{"compound": "bare W(110) slab", "system": "reaction Hf(NEtMe)4 → Hf(NEtMe)3* + NEtMe* (Hf(NEtMe)4 = tetrakis(ethylmethylamido)hafnium) at a full inhibitor layer of ethanol (bound by EtOH → C2H5O* + ½ H2; 6.7 per nm²), less one molecule per cell,, slab cell with a surface area of 1.48 nm²", "method": "optB88-vdW//r2SCAN+rVV10", "remark": "not checked against measurements; a higher saddle may lie on the way; from a constrained structure, not a true saddle; the reference layer relaxed to a lower form", "transition-state energy (relative to the separated reactants) [eV]": 2.74, "activation barrier (from the adsorbed state) [eV]": 3.80, "shift of the transition-state energy by the inhibitor (inhibited less uninhibited surface, each at its best site) [eV]": 5.42}
{"compound": "amorphous HfO2 with 6.7 OH per nm²", "system": "reaction O-[C4H12NSi]* + HfI4 → O-HfI3* + [C4H12NSi]I at a full inhibitor layer of bis(dimethylamino)dimethylsilane (bound by SiMe2(NMe2)2 + H* → SiC4H12N* + C2H7N; 1.7 per nm²), 1.19 nm² cell", "method": "r2SCAN+rVV10", "remark": "not checked against measurements; an unconfirmed saddle; one patch of a glass that a learned potential made", "transition-state energy (relative to the separated reactants) [eV]": 1.30, "activation barrier (from the adsorbed state) [eV]": 1.91}
{"compound": "a-SiO₂ (4.1 OH/nm²)", "system": "reaction O-H* + MoO2Cl2 → O-MoO2Cl* + HCl at a full inhibitor layer of acetic acid (bound by AcOH + OH* → C2H3O2* + H2O; 3.4 per nm²), less one molecule per cell,, slab cell with a surface area of 1.45 nm²", "method": "rev-vdW-DF2//r2SCAN+rVV10", "remark": "not checked against measurements; an unconfirmed saddle; one patch of a glass that a learned potential made; the slab has a lower form", "transition-state energy (relative to the separated reactants) [eV]": 0.10, "activation barrier (from the adsorbed state) [eV]": 0.73}
{"compound": "bare Ru(0001)", "system": "reaction Hf(OtBu)4 → Hf(OtBu)3* + OtBu* (Hf(OtBu)4 = tetrakis(tert-butoxo)hafnium) at a full inhibitor layer of ethanol (bound by EtOH → C2H5O* + ½ H2; 5.7 per nm²), less one molecule per cell,, 1.57 nm² cell", "method": "r2SCAN+rVV10", "remark": "not checked against measurements; from a constrained structure, not a true saddle; the inhibitors move aside, over an unknown barrier", "transition-state energy (relative to the separated reactants) [eV]": 2.37, "activation barrier (from the adsorbed state) [eV]": 3.27, "shift of the transition-state energy by the inhibitor (inhibited less uninhibited surface, each at its best site) [eV]": 4.81}